{"compound": "InPb2Bi (10-13)", "space_group": "P-6m2", "method": "r2SCAN+rVV10", "remark": "perhaps lowered by a distortion", "γ_surf [J m-2]": 0.42}
{"compound": "SrGe2 (strontium digermanide)", "space_group": "I4_1/amd", "system": "(2 1 3) slab", "method": "DFT-r2SCAN", "γ_surf [J m-2]": 0.58}
{"compound": "W2Si3As3SeS3 (10-12)", "space_group": "P-6", "method": "r2SCAN+D4", "remark": "may be polar", "γ_surf [J m-2]": 0.94}
{"compound": "Cs2W6Br3Cl11 (10-13)", "space_group": "P31c", "method": "DFT-r2SCAN", "remark": "perhaps lowered by a distortion", "γ_surf [J m-2]": 0.11}
{"compound": "Bi2Sb (1 0 2)", "space_group": "I4/mmm", "method": "r2SCAN+rVV10", "γ_surf [J m-2]": 0.41}
{"compound": "Cu2Ta4O11 (0 2 1)", "space_group": "C2", "method": "r2SCAN+U", "γ_surf [J m-2]": 1.09}
{"compound": "Cs2TiSnW2O8(AsO4)2 (11-20)", "space_group": "P3", "method": "DFT-r2SCAN", "γ_surf [J m-2]": 0.49}
{"compound": "GaSI7", "space_group": "Pc", "system": "(102) surface", "method": "DFT-r2SCAN", "γ_surf [J m-2]": 0.06}
{"compound": "PtZn4 (2 3 1)", "space_group": "I4/m", "method": "DFT-r2SCAN", "γ_surf [J m-2]": 1.07}
{"compound": "ScSbTe3 (0001)", "space_group": "R3m", "method": "r2SCAN+rVV10", "γ_surf [J m-2]": 0.25}
{"compound": "CsAgCdTeSe (1 1 1)", "space_group": "Pnma", "method": "r2SCAN+rVV10", "γ_surf [J m-2]": 0.46}
{"compound": "SrAu4Zn (10-10)", "space_group": "P-6m2", "method": "DFT-r2SCAN", "γ_surf [J m-2]": 0.78}
{"compound": "Cs5Ta2Nb3O10F10", "space_group": "I4/m", "system": "(001) surface", "method": "DFT-r2SCAN", "γ_surf [J m-2]": 0.16}
{"compound": "CoNi3P8 (10-11)", "space_group": "R-3", "system": "NSP calculation", "method": "DFT-r2SCAN", "γ_surf [J m-2]": 1.22}
{"compound": "GaAl3N4 (1 1 0)", "space_group": "P-43m", "method": "DFT-r2SCAN", "γ_surf [J m-2]": 2.40}
{"compound": "In14O15 (1 1 1)", "space_group": "Cm", "method": "DFT-r2SCAN", "remark": "may be polar", "γ_surf [J m-2]": 0.90}
{"compound": "La6Ni6P17 (2 1 1)", "space_group": "I-43m", "system": "NSP calculation", "method": "DFT-r2SCAN", "γ_surf [J m-2]": 1.22}
{"compound": "Pd5InAs (1 0 1)", "space_group": "P4/mmm", "method": "DFT-r2SCAN", "γ_surf [J m-2]": 1.37}
{"compound": "PbSe3 (2 2 1)", "space_group": "P-42_1m", "method": "r2SCAN+rVV10", "remark": "may be polar", "γ_surf [J m-2]": 0.43}
{"compound": "SrSm2Se4 (1 1 0)", "space_group": "I-42d", "method": "DFT-r2SCAN", "γ_surf [J m-2]": 0.66}
{"compound": "Li2SrO", "space_group": "P4/nmm", "system": "(111) surface", "method": "DFT-r2SCAN", "γ_surf [J m-2]": 0.53}
{"compound": "CdZnIn4Sn2As8", "space_group": "P-42m", "system": "(102) surface", "method": "r2SCAN+rVV10", "γ_surf [J m-2]": 0.72}
{"compound": "KNbO2F (1 1 2)", "space_group": "P4/mmm", "method": "DFT-r2SCAN", "γ_surf [J m-2]": 0.79}
{"compound": "Y2Sn2O5S2 (0 0 1)", "space_group": "I4/mmm", "method": "r2SCAN+rVV10", "γ_surf [J m-2]": 0.61}